Calculated properties

compound & symmetry & case & method & remark & result & observed \\
\hline
C$_6$H$_4$ClNO & P2$_1$ & biaxially strained by +1% in the (100) plane & rVV10 & doubtful & electron effective mass m* 2.58 m₀ & - \\
Sr$_2$Sb$_2$O$_7$ & C2/m & - & HSE06+BSE & - & exciton binding energy (lowest direct state) 1.313 eV; E$_X$ (lowest bright state) 3.261 eV; 589 nm refractive index with excitonic contributions included 1.877 & - \\
C$_7$H$_8$N$_4$S & P2$_1$ & at p = 1 GPa & GLLB-SC & - & hole effective mass (harmonic mean over directions) 3.245 m₀ & - \\
Ta$_3$Pd & Pm$\bar{3}$n & - & EAM (force field) & - & bulk modulus 178 GPa & - \\
rock-salt SnSe & Fm-3m & +2.25% biaxial strain in the (111) plane & GGA-PBEsol & - & a 5.990 Å; crystallographic density D$_x$ 6.120 g/cc; mean nearest-neighbour distance 2.995 Å; distance from selenium to the closest atom in its first coordination shell 2.995 Å; longest center-to-vertex distance in the Se coordination polyhedron 2.995 Å; lattice strain perpendicular to the (111) planes -2.439 % & unstrained SnSe (cF8, Fm-3m): a = 6.02 Å; unstrained SnSe (Pnma): density = 6.179 g/cm³ (273 K) \\
pyrophyllite dehydroxylate (Al$_2$Si$_4$O$_{11}$) & - & - & HSE06+D3 & - & theoretical minimum direct band gap 6.152 eV; hole effective mass (harmonic mean over directions) 3.987 m₀ & - \\
Cu$_3$ZnAl$_2$ & P4/mmm & - & GGA-PBEsol & - & atomic volume 12.8 Å³ per atom & - \\
OF2 & P42/mnm & - & vdW-DF3-opt2 & - & ΔE (vs. Pnma phase) 483.7 meV atom⁻¹ & - \\